Calculations on tetragonal Al4Au2LaSi (No. 129) with DFT (r2SCAN) yield a N_5d(E_F) of La in states/(eV·La atom) of 0.28, a N_4f(E_F) of La in states/(eV·La atom) of 0.12, a N_5d(E_F) of Au in states/(eV·Au atom) of 0.032, a N_3p(E_F) of Al in states/(eV·Al atom) of 0.16 and a N_3p(E_F) of Si in states/(eV·Si atom) of 0.20.
Calculations on La3PdAu2Hg2In (Amm2) with DFT (r2SCAN) yield a N_5p(E_F) of In in states/(eV·In atom) of 0.66.